DFT results

With MEAM (force field), we obtain for the fcc cobalt metal (110) surface (slab thickness = 5.0 Å) a surface energy of 2.1 J/m². When Co (Fm-3m) is measured, the mean surface energy is 2.282 J/m² (high temperature, near melting point). With DFT-LDA, we obtain for the Sr4MgZnN4 (100) surface in Cmmm (slab thickness = 5.4 Å) (remark: doubtful: it includes the strain energy of another functional's geometry) a surface energy of 0.7 J/m². With PET-MAD-S 1.6 (machine-learned potential), we obtain for a (100)-oriented surface of matlockite (PbFCl) in P4/nmm (slab thickness = 10.2 Å) a surface energy of 0.4 J/m². Calculations on the (0001) surface of alpha-Ga2O3 in R-3c (4.5 Å film) with revTPSS (remark: doubtful: it includes the strain energy of another functional's geometry) yield a surface energy of 1.2 J/m². With PET-OMat-S (machine-learned potential), we obtain for the ScNiSi (010) surface in Pnma (slab thickness = 8.0 Å) a surface energy of 1.8 J/m². With MACE-MPA-0 (machine-learned potential), we obtain for the (010) surface of InGaAl2P4 in Cm (7.9 Å film) a surface energy of 0.7 J/m². With PET-MAD-S 1.6 (machine-learned potential), we obtain for the (101) surface of L10 NiCu in P4/mmm (8.0 Å film) a surface energy of 2.0 J/m². Calculations on the (11-20) surface of W2GeSi in P-6m2 (9.4 Å film) with GGA-PBEsol yield a surface energy of 2.4 J/m². With MACE-MPA-0 (machine-learned potential), we obtain for the α-quartz germanium oxide (0001) surface in P3_221 (slab thickness = 5.7 Å) a surface energy of 1.5 J/m². With PET-OMat-S (machine-learned potential), we obtain for the Ti2CN (11-20) surface in R-3m (slab thickness = 9.1 Å) a surface energy of 3.1 J/m². Calculations on the (110) surface of CsCl-type RuSi in Pm-3m (8.2 Å film) with optB88-vdW (remark: doubtful: it includes the strain energy of another functional's geometry) yield a surface energy of 1.6 J/m². With RPBE, we obtain for the LiPd2Sn (110) surface in Fm-3m (slab thickness = 6.7 Å) (remark: doubtful: it includes the strain energy of another functional's geometry) a surface energy of 0.8 J/m².